{"compound": "SmMn2Si2", "space_group": "I4/mmm", "method": "r2SCAN", "net moment [μB/atom]": 2.0}
{"compound": "rutile stannic oxide", "space_group": "P4_2/mnm", "system": "(110)-plane biaxial strain: -0.75%", "method": "LDA", "mean electron mass [m_e]": 0.19, "experimental value": "unstrained SnO2 (P42/mnm): electron mass = 0.3 m_e (density-of-states)"}
{"compound": "CuC5As3H4S", "space_group": "P2_1", "system": "at a pressure of 4 GPa", "method": "rVV10", "density of states within about 0.4 eV of the Fermi level [states/eV per atom]": 0.157}
{"compound": "Ag2O2Zn", "space_group": "P2_1/c", "method": "PBE", "density [g/cm³]": 6.929, "mean distance to the nearest neighbour [Å]": 2.058, "lattice constant a [Å]": 8.379, "lattice constant b [Å]": 5.773, "lattice constant c [Å]": 6.206, "β of the conventional cell [°]": 90.58}